We ran DFT (LDA) on GeTe [Pnma, orthorhombic] (remark: doubtful: it includes the strain energy of another functional's geometry) and found that its ΔE relative to the B1 phase is 9.32 meV atom⁻¹.